Computed values

Within r2SCAN, Ba2CdHfO5 in Pmm2, No. 25 is found to have a calculated density of 7.19 g/cc, an energy above the lowest-energy combination of other phases of 64 meV per atom and a cohesive energy per atom of 5.74 eV/atom.
Within r2SCAN, bismuth orthoborate in R-3c, No. 167 is found to have a calculated density of 6.82 g/cc, an energy above the lowest-energy combination of other phases of 17 meV per atom and a cohesive energy per atom of 5.37 eV/atom.
Within r2SCAN+rVV10, CdS in P63/mmc is found to have a calculated density of 5.98 g/cc, an energy above the lowest-energy combination of other phases of 66 meV per atom and a cohesive energy per atom of 2.92 eV/atom. When CdS (P63mc) is measured, the cohesive energy is 132 kcal/mol, or 2.86 eV per atom. When CdS (phase not stated) is measured, the density is 4.82 g/cm³ (single crystal, hexagonal, class 6mm).
KTi6Ru6Al2Bi2 in Amm2 was studied in r2SCAN, where its calculated density equals 7.11 g/cc, its energy above the lowest-energy combination of other phases equals 70 meV per atom, its cohesive energy per atom equals 5.28 eV/atom and its density of states at the Fermi level equals 0.48 per eV per atom.